DFT results

With DFT (PBEsol), we obtain for the (101) surface of tetragonal Cu2ZnBr4 in I-42m, tetragonal (5.0 Å thick layer) a γ_surf of 0.12 J m-2.

With r2SCAN+D4, we obtain for sulfur replacing selenium (S_Se) in tetragonal Mg2CuGaSe4 in I-42m, tetragonal (sublattice concentration 1/20) (remark: doubtful: it includes the strain energy of another functional's geometry) an energy of substitution of -0.42 eV.

With LDA+SOC, we obtain for tetragonal SiSe2 in P-4m2, tetragonal (remark: doubtful: differences from other cells or methods may come from unequal k-meshes, smearings or other settings) an electron band mass of 0.20 mₑ.

With DFT (r2SCAN), we obtain for Ag3Pt4 in I4/mmm an electronic density of states near the Fermi level (within about 0.4 eV) of 0.855 states/eV per atom.